Simulation summary

hydroxylated (0001) surface of α-Al2O3 with a bridging OH density of 15.3 nm⁻², O atom (in a molecule with no bond to the surface; bonded to C; one of 6 alike) of intact adsorbed dicobalt hexacarbonyl tert-butylacetylene, coverage = 0.73/nm2 by r2SCAN ΔSCF on r2SCAN+rVV10 geometries (remark: its lab check passed, but had no case like this) → ΔBE_initial(O 1s) vs. substrate peak 4.40 eV
amorphous multicomponent oxide with In, Ga and Zn cations in a mole ratio of 4:1:1, O atom (bonded to 2 In and 2 Ga at 1.89 to 2.61 Å), non-defective cell, melt-quench realization 7 by LAK on r2SCAN geometries (remark: such values missed their lab check; a learned potential made the glass) → ¹⁷O quadrupole coupling constant (C_Q) 4.23 MHz
amorphous oxide of In and Ga in the atomic ratio 1:2, O atom (bonded to 2 In and 1 Ga at 1.84 to 2.18 Å), non-defective cell, melt-quench realization 8 by r2SCAN with semicore states (remark: such values missed their lab check; a learned potential made the glass) → ¹⁷O quadrupole coupling constant (C_Q) 5.84 MHz
amorphous Ta2O5 with an areal OH density of 4.7 groups/nm², reaction O-H* + Ta(NtBu)(NEt2)3 → O-Ta(NtBu)(NEt2)2* + HNEt2 (first ligand exchange), surface supercell of 1.27 nm² by rev-vdW-DF2//r2SCAN+rVV10 (remark: r2SCAN+rVV10 missed its lab check on barriers; no saddle was found; one patch of a glass that a learned potential made; the barrier from the intact adsorbed state is unknown) → overall activation energy, largest rise from any state to a later one, with desorption included 0.64 eV
H2O on Ru(0001) with 1.9 chd nm⁻² preadsorbed, 1.59 nm² cell, chd: 1,3-cyclohexadiene by RPBE//rev-vdW-DF2 (remark: the same calculation in rev-vdW-DF2 missed its lab check on clean surfaces) → E_ad (negative = bound) -0.01 eV
Ti2N [P4_2/mnm, No. 136], Bi substitutional on Ti (Bi_Ti) by r2SCAN → atomic magnetic moment of bismuth 0 μB, Ω_rel 11.1 Å³, nearest Bi–N separation 2.28 angstrom, nearest Bi–Ti separation 2.93 angstrom
Al(CH3)3Cl* + RuCl3* → Al(CH3)2Cl* + Ru(CH3)Cl3* on RuAl(110) (Al/Ru termination) by optB88-vdW//rev-vdW-DF2 (remark: this method puts whole depositions too far uphill) → reaction energy E_rxn, non-interacting separate adsorbates -1.54 eV
hydroxylated anatase TiO2(001) surface with a terminal OH density of 4.7 nm⁻², reaction O-H* + AlMe2(OiPr) → O-AlMe(OiPr)* + CH4 (first ligand exchange), surface supercell of 1.28 nm² by RPBE//r2SCAN+rVV10 (remark: not checked against measurements) → adsorption energy prior to reaction, negative for binding 0.01 eV, energy change on going from the separated reactants to the separated products -1.21 eV, energy change from the separated reactants to the separated products, at the energetically preferred site found -2.43 eV, pre-desorption reaction energy, from separated reactants to adsorbed products -1.12 eV, desorption energy E_des (gaseous product) -0.09 eV
twofold-coordinated N with a dangling bond (bonded to two Si) near the Si3N4/Si(001) interface, 1.6 Å into the amorphous Si3N4 from interface 1, total charge +1, reaction: N-H → bare N + H in a nearby bond by r2SCAN + harmonic transition-state theory (remark: one path at one site in one model; the bonds that change differ from those named; a carrier stays in the bands, so the reacting atoms have another charge; only H's modes are counted; no tunnelling; not checked against measurements) → forward-rate isotope ratio, H over D, at T = 125 °C 5.8, forward-rate isotope ratio, H over D, at T = 400 °C 2.9
GaN, Sr substitutional on Ga (Sr_Ga), charge +1, spin 1, about Cs symmetry, nucleus: Sr with 5 N at 2.30 to 3.00 Å, part of the defect, 2.34 Å from the atom with the most spin by DD-PBE0 on HSE06 geometries (remark: the sign means little, as η is near 1) → nuclear quadrupole coupling constant of ⁸⁷Sr 54.5 MHz
WN [Pm-3m], O trapped at a vacancy of N, O next to 4 W by r2SCAN → nearest O–W separation 2.12 angstrom, O–vacancy distance (vacancy on the nearest ideal N site) 0.00 angstrom
Al_ad on free-standing puckered single-layer SnS by rev-vdW-DF2 (remark: not checked against measurements) → formation enthalpy of the neutral defect with respect to fcc Al 1.63 eV
Al2O3 on the As-terminated (001) face of In0.5Ga0.5As, As atom (bonded to 1 Ga at 2.41 Å, 1 Al at 2.56 Å and 1 In at 2.69 Å; 4.2 Å from the defect's centre; 0.6 Å into the In0.5Ga0.5As from the interface) at an As dangling bond (backed by one As, one Ga and one In) with S in place of the As (charge -2; 1.0 Å into the In0.5Ga0.5As from the interface) in a stack by r2SCAN ΔSCF on HSE06 geometries (remark: atoms' shifts narrowly missed their lab check; one small model of the interface; the alloy is an ordered stand-in; includes a wider rearrangement of the stack) → change in the same atom's As 3d binding energy on introducing the defect -1.14 eV
Si52N56H16 supercell representing Si-rich amorphous SiN:H with 13 at% H, reaction Si-Si + HCl → Si-Cl + H-Si of one molecule with one Si-Si bond, minimum encountered when sampling such bonds by r2SCAN+rVV10 (remark: this method missed its lab check on reaction energies; the glass is a bond-switching model) → ΔE_rxn (vs. free molecule + empty glass, negative = favourable) -0.99 eV
(2×1) Si(001) with H termination everywhere else, band of the umbrella of GeH3 bonded to Si (mixed with the umbrella of GeH3 bonded to Ge; one mode per cell) at the reacting site after the step Ge2H6(g) → GeH3* + GeH3* (at the two atoms of one dimer (bare Si and bare Ge)), simulation cell of 2.4 nm² by PBEsol (remark: the product may have lower forms) → wave number (harmonic) 741 1/cm
Si/1T-PtSe2 monolayer (single adatom) by r2SCAN+rVV10 (remark: not checked against measurements; one such structure, met by chance) → atomic adsorption energy with respect to the isolated atom, once incorporated into or reconstructing the surface -4.450 eV
the reaction SiCl4* → SiCl3* + Cl* on Ni-terminated δ-Ni2Si(100) (axes b < a < c) precovered with 2.9 PF3 per nm², 1.05 nm² cell by rev-vdW-DF2 (remark: not checked against measurements) → reaction energy E_rxn, non-interacting separate adsorbates -1.22 eV
gas-phase reaction of CuI with SiCl3 to give atomic copper and SiCl3I by ωB97M-V//ωB97X-D3(BJ) → quantum tunnelling correction factor at 100 °C from the Eckart model for the highest transition state 1, quantum tunnelling correction factor at 200 °C from the Eckart model for the highest transition state 1, quantum tunnelling correction factor at 300 °C from the Eckart model for the highest transition state 1, quantum tunnelling correction factor at 400 °C from the Eckart model for the highest transition state 1
SiC [F-43m, No. 216], knocked-on carbon atom, 184-atom simulation box at 0 K, one trajectory at recoil energy 35.7 eV, 4 bonded Si neighbours, knock-on along [-0.2 -1 -0.57] at 29° to the direction towards one of them, Si atom 1.6 Å forward along the recoil axis and 0.9 Å off it by r2SCAN molecular dynamics → PKA kinetic energy at t = 270.68 fs 0.11 eV
amorphous In-Ga oxide (In:Ga = 2:1), In atom (bonded to 6 O; 2.72 Å from the defect) at an O vacancy holding two H (charge +2; as one H on metal and a hydroxyl; the missing O was bonded to 2 In and 1 Ga; nearest metals Ga at 1.9 Å, In at 2.2 Å, In at 2.2 Å, In at 3.4 Å and In at 3.7 Å) by r2SCAN (remark: not checked against measurements; a learned potential made the glass; without the cell's charged background, about 0.2 eV higher per unit of positive charge; with the core hole its sign may differ) → initial-state In 1s core-level binding energy shift relative to the In average in the defect-free film 0.07 eV, initial-state chemical shift of the In 1s XPS binding energy from the same atom's defect-free value 0.23 eV
unsupported monolayer graphene, one impact of a neutral 50 eV Ar atom, normally incident on a substrate at 0 K, aimed 0.1 Å off the center of the widest hollow among the outermost atoms, along a line 1.32 and 1.36 Å from two top-layer carbon atoms, depths from the outermost substrate atom, negative on the vacuum side by r2SCAN molecular dynamics (remark: one trajectory, not a mean) → ΔE_pot at 0.8 fs -0.02 eV, ΔE_pot at 5 fs 0.45 eV, ΔE_pot at 9.3 fs 3.78 eV, ΔE_pot at 13.8 fs 15.41 eV, ΔE_pot at 16 fs 21.26 eV, ΔE_pot at 21.4 fs 28.23 eV
Mo [Im-3m, No. 229], Sb substitutional (Sb_Mo) by r2SCAN → q_Bader(Sb) -0.49 e, atomic magnetic moment of antimony 0 μB, Ω_rel 3.6 Å³, nearest Sb–Mo separation 2.79 angstrom
MgO, N substitutional on O (N_O), spin state with total moment 1 μB for defect charge 0 and 0 μB for defect charge -1 by HISS (remark: such barriers missed their lab check, and real ones can be far lower) → classical activation energy for electron capture at charge 0, from the CC diagram 1.93 eV
AlH(CH3)2I* dissociating to Al(CH3)2I* + H* on Al/Cu-terminated η2-CuAl(001) (b < c < a) by RPBE//rev-vdW-DF2 (remark: the barrier may be too low, as DFT didn't follow the whole path) → transition-state energy relative to the adsorbed reactant 0.96 eV